First-principles data

Q: What does DFT (r2SCAN) give for NbN (Fm-3m) (in compression along [100], other stresses relaxed) (remark: in r2SCAN the structure is unstable, or nearly so, even before it's strained)?
A: The bond distance r_Nb–N (bond stretched most by the load, compressive strain 0%) is 2.206 Å, the bond distance r_Nb–N (bond stretched most by the load, compressive strain 0.8%) is 2.209 Å, the bond distance r_Nb–N (bond stretched most by the load, compressive strain 2%) is 2.214 Å, the bond distance r_Nb–N (bond stretched most by the load, compressive strain 4%) is 2.224 Å, the bond distance r_Nb–N (bond stretched most by the load, compressive strain 6%) is 2.233 Å and the bond distance r_Nb–N (bond stretched most by the load, compressive strain 8%) is 2.245 Å.